Computed values

otherwise hydrogen-covered silicon (110) face, gain peak (mostly the Si-H stretch of SiH bonded to three Si) in the infrared difference spectrum (after less before, reacting groups only, field normal to the surface, 20 cm-1 line width) of the step Br* + H* → HBr(g) (at two bonded surface atoms (Ge-Br and Ge-H)), A$_{cell}$ = 1.3 nm²
functional: r²SCAN+rVV10
remark: not checked against measurements; the product may have lower forms
infrared intensity gained (per cell, as that of one line of the same height): 28 km/mol

hydroxylated α-cristobalite SiO$_2$(101) (single silanols, 4.9 OH/nm²), gain peak (mostly the O-H stretch of weakly hydrogen-bonded OH bonded to Si; the lower in wavenumber of 2 such) in the infrared difference spectrum (after less before, reacting groups only, field normal to the surface, 20 cm-1 line width) of the step O-SiMe3* + AlCl3 → O-AlCl2* + SiMe3Cl (earlier: SiMe3(NMe2) binds at O-H and loses NMe2 as HNMe2), A$_{cell}$ = 1.6 nm²
functional: r²SCAN+rVV10
remark: not checked against measurements; the product may have lower forms
infrared intensity gained (per cell, as that of one line of the same height): 130 km/mol

β-Si$_3$N$_4$(10-10) with NH$_2$ and NH coverages of 4.5 and 4.5 nm⁻², gain peak (mostly the scissor of NH2 bonded to Si) in the infrared difference spectrum (after less before, reacting groups only, field normal to the surface, 20 cm-1 line width) of the step N-H* + SiMe3(NMe2) → N-SiMe3* + HNMe2, A$_{cell}$ = 1.3 nm²
functional: r²SCAN+rVV10
remark: not checked against measurements; the product may have lower forms
infrared intensity gained (per cell, as that of one line of the same height): 1.7 km/mol

bare Si$_{0.25}$Ge$_{0.75}$(001)-2×1, gain peak (mostly the Si-H stretch of SiH bonded to two Ge and Si) in the infrared difference spectrum (after less before, reacting groups only, field normal to the surface, 20 cm-1 line width) of the step BH3(g) → BH2* + H* (at the two atoms of one dimer (bare Si and bare Si)), A$_{cell}$ = 2.5 nm²
functional: r²SCAN+rVV10
remark: not checked against measurements; the product may have lower forms
infrared intensity gained (per cell, as that of one line of the same height): 8.3 km/mol

hydroxylated α-Al$_2$O$_3$(0001) with a bridging OH density of 15.3 nm⁻², gain peak (mostly the antisymmetric deformation of CH3 bonded to C) in the infrared difference spectrum (after less before, reacting groups only, field normal to the surface, 20 cm-1 line width) of the step Ru(dmbd)(CO)3 → Ru(dmbd)(CO)2* + CO (dmbd = 2,3-dimethylbutadiene), A$_{cell}$ = 1.4 nm²
functional: r²SCAN+rVV10
remark: not checked against measurements; the product may have lower forms
infrared intensity gained (per cell, as that of one line of the same height): 12 km/mol

Ge(001)-2×1 surface without adsorbates, gain peak (mostly the Ge-H stretch of GeH bonded to three Ge) in the infrared difference spectrum (after less before, reacting groups only, field normal to the surface, 20 cm-1 line width) of the step SiH3CH3(g) → SiH2CH3* + H* (at the two atoms of one dimer (bare Ge and bare Ge)), A$_{cell}$ = 2.6 nm²
functional: r²SCAN+rVV10
remark: not checked against measurements; the product may have lower forms
infrared intensity gained (per cell, as that of one line of the same height): 22 km/mol

W(110), with half a layer of O in threefold hollows (2×1), gain peak (mostly the umbrella of CH3 bonded to Si) in the infrared difference spectrum (after less before, reacting groups only, field normal to the surface, 20 cm-1 line width) of the step SiMe3(NMe2) → SiMe3* + NMe2*, 1.1 nm² cell
functional: r²SCAN+rVV10
remark: not checked against measurements; the product may have lower forms
infrared intensity gained (per cell, as that of one line of the same height): 13 km/mol